Calculated properties

4H-SiC, C–O complex (C_i–O_i), 4H polytype, charge +1, spin 1/2, about Cs symmetry, nucleus: C with 1 C at 1.44 Å and 3 Si at 1.85 to 1.92 Å, 1.44 Å from the atom with the most spin
functional: DD-PBE0 on HSE06 geometries
¹³C Fermi contact term a: -11.2 MHz
b(¹³C) (where A∥ = a + 2b): 7.19 MHz
∫(ρ↑ − ρ↓) dV over the atom's Voronoi cell: 0.071 electrons

C (space group Fd-3m), N–vacancy complex (N_C–V_C), charge -1, spin 1, about C3v symmetry, nucleus: C with 4 C at 1.53 to 1.55 Å, 2.44 Å from the atom with the most spin, mean of 3 alike
functional: HSE
¹³C Fermi contact term a: 13.7 MHz
b(¹³C) (where A∥ = a + 2b): 1.78 MHz
∫(ρ↑ − ρ↓) dV over the atom's Voronoi cell: 0.027 electrons
s contribution to the site's PAW-sphere spin magnetisation: 0.004 electrons
local p-channel spin population (PAW-sphere projection): 0.017 electrons

sinoite (Si2N2O), C–vacancy complex (C_N–V_N), charge -1, spin 1/2, about C1 symmetry, nucleus: C with 3 Si at 1.76 Å, part of the defect, 3.06 Å from the atom with the most spin
functional: HSE
¹³C Fermi contact term a: -3.91 MHz
b(¹³C) (where A∥ = a + 2b): -0.52 MHz
∫(ρ↑ − ρ↓) dV over the atom's Voronoi cell: -0.004 electrons
s contribution to the site's PAW-sphere spin magnetisation: -0.001 electrons
local p-channel spin population (PAW-sphere projection): -0.004 electrons

diamond cubic Si (space group Fd-3m), Sb on Si's site next to interstitial C, charge 0, spin 1/2, about Cs symmetry, nucleus: C with 3 Si at 1.77 to 1.80 Å, part of the defect, 1.77 Å from the atom with the most spin
functional: PBEsol on HSE06 geometries
remark: rough, as it's sensitive to the k-mesh
¹³C Fermi contact term a: 0.36 MHz
b(¹³C) (where A∥ = a + 2b): 0.95 MHz